First-principles data

- As2K2Sn (Ibam), -1.6% strain applied along the [010] axis: HSE06 hybrid DFT calculated minimum direct band gap 1.786 eV, E_strain 0.716 meV atom⁻¹, uniaxial normal stress (compression negative) -0.409 GPa
- Bi2CsO5Rb (P1): DD-r2SCANH calculated minimum direct band gap 2.934 eV
- Ar (R-3m): HISS calculated minimum direct band gap 11.08 eV; vs expt.: Ar (fcc, Fm-3m): band gap = 14.15 eV
- CaCu2GeTe4 (I-42m): r2SCAN meta-GGA calculated minimum direct band gap 0.926 eV
- rhombohedral BiAlO3 (R3c), +1% biaxial strain in the (10-10) plane: vdW-DF2 calculated minimum direct band gap 3.187 eV
- C4Cl4S3 (P-1): DFT-LDA calculated minimum direct band gap 1.435 eV
- Al4N2PAs (Pmm2): N12-SX calculated minimum direct band gap 0.731 eV, median photon energy of the optical transitions 5.666 eV
- LiHg2TlSe4 (I-42m), on the lattice of LiHg2TlS4: HSE06 hybrid DFT calculated minimum direct band gap 1.067 eV